First-principles data

HfTi5O12 (space group Cmmm) by r2SCAN with independent particles and HSE06's gap, at 589 nm -> birefringence at 589 nm, if that lies below the direct gap 0.206, refractive index at 589 nm, if that lies below the direct gap 2.47
Ba4Zr3TeO12 (space group Im-3m) by r2SCAN with independent particles and HSE06's gap, at 589 nm -> birefringence at 589 nm, if that lies below the direct gap 0.000, refractive index at 589 nm, if that lies below the direct gap 2.25
francium hydride (space group Pm-3m) by r2SCAN with independent particles and HSE06's gap, at 589 nm -> birefringence at 589 nm, if that lies below the direct gap 0.000, refractive index at 589 nm, if that lies below the direct gap 1.95
Sn6SiO8 (space group F-43m) by r2SCAN with independent particles and G0W0's gap, at 589 nm -> birefringence at 589 nm, if that lies below the direct gap 0.000, refractive index at 589 nm, if that lies below the direct gap 2.25